Computed values

The complex formed by a magnesium-on-aluminum substitution and a carbon-on-aluminum substitution in alpha-alumina (charge +3, spin 3/2, about C1 symmetry, nucleus: Al with 6 O at 1.83 to 2.02 Å, 2.02 Å from the atom with the most spin) was studied in DD-PBE0 on HSE06 geometries (remark: the ground state is unsure; the isotropic part lacks core polarization), where its isotropic ²⁷Al hyperfine coupling a equals -11.5 MHz and its axial ²⁷Al hyperfine coupling b (A∥ = a + 2b) equals -0.15 MHz.
Within HSE06, a strontium-on-aluminum substitution in aluminum nitride (charge +1, spin 1, about Cs symmetry, nucleus: Al with 4 N at 1.85 to 1.90 Å, 1.9 Å from the atom with the most spin, mean of 4 alike) (remark: the isotropic part lacks core polarization) is found to have an isotropic ²⁷Al hyperfine coupling a of -13.2 MHz and an axial ²⁷Al hyperfine coupling b (A∥ = a + 2b) of 0.39 MHz.